| compound | symmetry | method | density [g/cm^3] | formation energy with respect to competing phases [meV atom⁻¹] |
|---|---|---|---|---|
| FrH (francium hydride) | Pm-3m | r2SCAN+rVV10 | 6.35 | 10 |